Calculated properties

transition-state theory on optB88-vdW//r2SCAN+rVV10 gives the reaction MoCl5 → MoCl4* + Cl* at a full inhibitor layer of acetic acid (bound by AcOH → C2H3O2* + ½ H2; 6.7 per nm²), less one molecule per cell, on clean Cu(111) (supercell area 1.48 nm², p_gas = 10 Pa) (remark: not checked against measurements; from a constrained structure, not a true saddle; the adsorbed precursor is ionized, so this holds only at about one per cell; the inhibitors move aside, over an unknown barrier; the top may be a constrained point on the way into the layer; with estimated vibrations) an Arrhenius parameter Ea for the rate constant from the adsorbed state at 400 °C of 0.20 eV. transition-state theory on HSE06-D3(BJ)//r2SCAN+rVV10 gives H2 adsorbed on β-Si3N4(0001) with 6.0 OH and 6.0 NH per nm², carrying the product of O-H* + Mo(C6H6)2 → O-Mo(C6H6)(C6H6·H)* (supercell area 1.50 nm², p_gas = 10 Pa) (remark: not checked against measurements; the slab has a lower form) a log10 of the equilibrium site occupancy (fraction of sites) by the intact molecule at 250 °C, neglecting reactions of -7.5. transition-state theory on r2SCAN+rVV10 predicts that the reaction RuCpEt(CO)2 → Ru(C5H5)(CO)2* + Et* (RuCpEt(CO)2 = dicarbonyl(cyclopentadienyl)(ethyl)ruthenium) on clean Co(0001) (supercell area 0.84 nm², p_gas = 10 Pa) (remark: this method missed its lab check on sticking probabilities; a lower path may exist; a structure isn't fully relaxed; with estimated vibrations) has a log10(net TOF / s⁻¹) at 150 °C, without competing reactions of 4.0, a log10(net TOF / s⁻¹) at 250 °C, without competing reactions of 4.2, a log10(net TOF / s⁻¹) at 350 °C, without competing reactions of 4.1 and a log10(net TOF / s⁻¹) at 450 °C, without competing reactions of 4.1. transition-state theory on r2SCAN+rVV10 predicts that MoCl5 adsorbed on a full inhibitor layer of trimethoxy(propyl)silane (bound by Si(nPr)(OMe)3 + H* → SiC5H13O2* + CH4O; 1.6 per nm²) on a-Ta2O5 with a surface OH coverage of 4.7 per nm² (in-plane cell area 1.27 nm²) (remark: not checked against measurements; one patch of a glass that a learned potential made; the slab has a lower form; with estimated vibrations) has an Arrhenius parameter Ea of molecular desorption at 400 °C of 1.16 eV, a lg(A/s⁻¹) for desorption of the undissociated molecule, T = 400 °C of 17.6, a log10 of the molecular desorption rate constant in s⁻¹ at 250 °C of 6.5, a log10 of the molecular desorption rate constant in s⁻¹ at 400 °C of 9.0 and a log10 of the molecular desorption rate constant in s⁻¹ at 550 °C of 10.5. transition-state theory on HSE06-D3(BJ)//r2SCAN+rVV10 predicts that the reaction MoCl5 → MoCl4* + Cl* on (-111) facet of monoclinic HfO2 bearing 2.3 terminal and 2.3 bridging hydroxyl (OH) groups per square nanometer (supercell area 1.31 nm², p_gas = 10 Pa) (remark: r2SCAN+rVV10 missed its lab check on sticking probabilities; a higher saddle may lie on the way; an unconfirmed saddle; from a constrained structure, not a true saddle; other bonds change too; the saddle covers only part of the step; the saddle may be that of another motion) has a log10 of the backward rate constant (s⁻¹) at 250 °C of 4.9. rev-vdW-DF2//r2SCAN+rVV10 gives MoCl5 adsorbed on a full inhibitor layer of octylphosphonic acid (bound by OctPO3H2 → OctPO3H2*; 4.5 per nm²) on amorphous Al2O3 with 7.2 OH per nm² (1.11 nm² cell) (remark: not checked against measurements; one patch of a glass that a learned potential made; the reference layer relaxed to a lower form; the slab has a lower form) an adsorption energy for molecular (undissociated) adsorption, negative if favorable of -0.48 eV. HSE06-D3(BJ)//r2SCAN+rVV10 predicts that the reaction Ge-H* + Si3H8 → Ge-SiH(SiH3)2* + H2 on Si0.5Ge0.5(100)-(2×1), with one H on each dimer atom (1.22 nm² cell) (remark: r2SCAN+rVV10 missed its lab check on barriers; one random arrangement of the alloy) has an activation energy from the adsorbed state of 1.86 eV and an apparent activation energy relative to the separated reactants of 1.17 eV. transition-state theory on r2SCAN+rVV10 gives HfCl4 adsorbed on a full inhibitor layer of (dimethylamino)dimethyl(octyl)silane (bound by SiMe2(nOct)(NMe2) → SiC12H28N* + ½ H2; 1.9 per nm²) on bare Ru(0001) (1.57 nm² cell, gas at 10 Pa) (remark: not checked against measurements; it binds more strongly between the inhibitors; the inhibitors move aside, over an unknown barrier; with estimated vibrations) a log10 of the equilibrium site occupancy (fraction of sites) by the intact molecule at 250 °C, neglecting reactions of -7.8. transition-state theory on optB88-vdW//r2SCAN+rVV10 gives HfCl4 adsorbed on a full inhibitor layer of benzoic acid (bound by PhCOOH → C7H5O2* + ½ H2; 2.0 per nm²), less one molecule per cell, on bare W(110) (1.48 nm² cell, gas at 10 Pa) (remark: not checked against measurements; with estimated vibrations) a log10 of the equilibrium site occupancy (fraction of sites) by the intact molecule at 250 °C, neglecting reactions of 0.0. r2SCAN+rVV10 gives Mo(CO)6 adsorbed on a full inhibitor layer of pyridine (bound by pyridine → C5H4N* + ½ H2; 4.5 per nm²) on clean TiN(100) (in-plane cell area 1.78 nm²) (remark: not checked against measurements; its electronic state is in doubt) an adsorption energy for molecular (undissociated) adsorption, negative if favorable of -0.45 eV. transition-state theory on HSE06-D3(BJ)//r2SCAN+rVV10 predicts that the reaction Ru(tmm)(CO)3 → Ru(tmm)(CO)2* + CO (Ru(tmm)(CO)3 = tricarbonyl(trimethylenemethane)ruthenium) at a full inhibitor layer of 3-hexyne (bound by hexyne + H* → C6H11*; 2.7 per nm²), less one molecule per cell, on a-MoO3 with 4.1 OH/nm² (Mo native oxide model) (supercell area 1.46 nm², p_gas = 10 Pa) (remark: not checked against measurements; an unconfirmed saddle; one patch of a glass that a learned potential made; with estimated vibrations) has a log10(net TOF / s⁻¹) at 250 °C, without competing reactions of -12.2 and a log10(net TOF / s⁻¹) at 350 °C, without competing reactions of -10.2. transition-state theory on r2SCAN+rVV10 predicts that the reaction O-H* + Ru(acac)2(CO)2 → O-Ru(acac)(CO)2* + Hacac (Ru(acac)2(CO)2 = bis(acetylacetonato)dicarbonylruthenium) at a full inhibitor layer of (dimethylamino)trimethylsilane (bound by SiMe3(NMe2) + H* → SiC3H9* + C2H7N; 0.7 per nm²) on SiOCH model surface of methylated a-SiO2 (2.8 Si-CH3/nm², 1.4 OH/nm²) (supercell area 1.45 nm², p_gas = 10 Pa) (remark: not checked against measurements; from a constrained structure, not a true saddle; one patch of a glass that a learned potential made; the slab may have a lower form; the top may be a constrained point on the way into the layer; with estimated vibrations) has an Arrhenius parameter Ea for the rate constant from the adsorbed state at 250 °C of 1.69 eV, a decadic logarithm of the rate coefficient in s⁻¹ for reaction out of the adsorbed state at 250 °C of -4.6, a log10 of the backward rate constant (s⁻¹) at 250 °C of 8.5 and a log10 of the reaction probability per impingement at T = 250 °C of -16.2. optB88-vdW//r2SCAN+rVV10 predicts that the reaction Hf(NEtMe)4 → C12H31HfN4* + H* (by C-H scission; Hf(NEtMe)4 = tetrakis(ethylmethylamido)hafnium) on clean NiAl(110) (in-plane cell area 0.92 nm²) (remark: r2SCAN+rVV10 missed its lab check on barriers; crowded by its periodic images) has an activation energy from the adsorbed state of 0.92 eV and an apparent activation energy relative to the separated reactants of -1.35 eV. transition-state theory on optB88-vdW//r2SCAN+rVV10 predicts that MoO2Cl2 adsorbed on a full inhibitor layer of phenylphosphonic acid (bound by PhPO3H2 → PC6H6O3* + ½ H2; 2.0 per nm²) on clean Mo(110) (in-plane cell area 1.54 nm²) (remark: not checked against measurements; with estimated vibrations) has an Arrhenius parameter Ea of molecular desorption at 400 °C of 2.19 eV, a log10 of the molecular desorption rate constant in s⁻¹ at 250 °C of -3.0, a log10 of the molecular desorption rate constant in s⁻¹ at 400 °C of 1.7 and a log10 of the molecular desorption rate constant in s⁻¹ at 550 °C of 4.7. transition-state theory on rev-vdW-DF2//r2SCAN+rVV10 (no better than guessing on published processes) gives the initial uptake of Co(CO)3(NO) with no inhibitor on bare TiN(100) surface relative to an amorphous Si3N4 surface with NH2 and NH densities of 4.3 and 4.3 nm⁻² (partial pressure of the precursor: 10 Pa) (remark: this method missed its lab check on sticking probabilities; first steps on ideal surfaces, not a film's selectivity; one patch of a glass that a learned potential made; the reference surface relaxed to a lower form; the slab has a lower form; this approach missed its lab check on selectivity; uptake on TiN(100) may be too high) a lg of the uptake rate on TiN(100) relative to that on Si3N4, at 150 °C of 12.4, a lg of the uptake rate on TiN(100) relative to that on Si3N4, at 250 °C of 10.8 and a lg of the uptake rate on TiN(100) relative to that on Si3N4, at 350 °C of 9.7. transition-state theory on HSE06-D3(BJ)//r2SCAN+rVV10 predicts that the reaction MoF4(μ-O)* + H2 → MoHF3(μ-O)* + HF on Si(100)-(2×1), with one H on each dimer atom, carrying the product of MoOF4 → MoOF4* (with new covalent bonds, with further changes of bonds) (1.18 nm² cell, gas at 10 Pa) (remark: not checked against measurements; a higher saddle may lie on the way; other bonds change too; the precursor's own reaction is doubtful; the saddle may be that of another motion) has an Arrhenius parameter Ea for the rate constant from the adsorbed state at 250 °C of 0.91 eV, a decadic logarithm of the rate coefficient in s⁻¹ for reaction out of the adsorbed state at 250 °C of 5.0, a log10 of the backward rate constant (s⁻¹) at 250 °C of 9.5 and a log10 of the reaction probability per impingement at T = 250 °C of -9.2. RPBE//r2SCAN+rVV10 gives the reaction Mo(NMe2)4 → C8H23MoN4* + H* (by C-H scission; Mo(NMe2)4 = tetrakis(dimethylamido)molybdenum) on disordered RuO2 layer on Ru(0001), with 3.8 OH per nm² (a model of ruthenium's native oxide) (1.57 nm² cell) (remark: r2SCAN+rVV10 missed its lab check on barriers; includes a change of the surface's moments; includes a rearrangement of the surface; its electronic state is in doubt; one patch of a glass that a learned potential made) an activation energy from the adsorbed state of 0.49 eV. transition-state theory on optB88-vdW//r2SCAN+rVV10 gives the reaction O-[C3H9Si]* + HfCl4 → O-HfCl3* + [C3H9Si]Cl at a full inhibitor layer of (dimethylamino)trimethylsilane (bound by SiMe3(NMe2) + H* → SiC3H9* + C2H7N; 2.8 per nm²) on hydroxyl-covered wurtzite ZnO(0001) (bridging OH coverage 5.6 nm⁻²) (supercell area 1.44 nm², p_gas = 10 Pa) (remark: not checked against measurements; from a constrained structure, not a true saddle; the polar slab has an unscreened field; the top may be a constrained point on the way into the layer; with estimated vibrations) a log10(net TOF / s⁻¹) at 150 °C, without competing reactions of -4.7, a log10(net TOF / s⁻¹) at 250 °C, without competing reactions of -4.0 and a log10(net TOF / s⁻¹) at 350 °C, without competing reactions of -3.4. transition-state theory on HSE06-D3(BJ)//r2SCAN+rVV10 gives bis(ethylcyclopentadienyl)ruthenium adsorbed on a full inhibitor layer of (dimethylamino)trimethylsilane (bound by SiMe3(NMe2) + H* → SiC3H9* + C2H7N; 2.8 per nm²), less one molecule per cell, on native oxide of Co metal (wurtzite CoO(0001) model, 5.7 bridging OH groups per nm²) (supercell area 1.40 nm², p_gas = 10 Pa) (remark: not checked against measurements; with estimated vibrations) a log10 of the equilibrium site occupancy (fraction of sites) by the intact molecule at 250 °C, neglecting reactions of -5.0.